{"formula": "Ca2LaNbO6", "sg": "Pc", "case": "phosphorus on the oxygen site (site 6 of 6), on 1 of 24 sublattice sites", "xc": "r2SCAN", "substitutional energy [eV]": 6.80}
{"formula": "ordered GaTe0.25Se0.75", "sg": "Pmn2_1", "case": "sulfur on the tellurium site, on 1 of 4 sublattice sites", "xc": "HSE06+D3(BJ)", "remark": "doubtful: it includes the strain energy of another functional's geometry", "substitutional energy [eV]": -0.96}
{"formula": "Zn8S3Se3Te2", "sg": "P3m1", "case": "As substituting for Te (site 1 of 2), 1 in 6", "xc": "r2SCAN", "substitutional energy [eV]": 0.76}
{"formula": "Ni2Au2In", "sg": "C2/c", "case": "mercury on the gold site (next to 2 Au, 2 In and 6 Ni), on 1 of 12 sublattice sites", "xc": "HSE06", "substitutional energy [eV]": 0.08}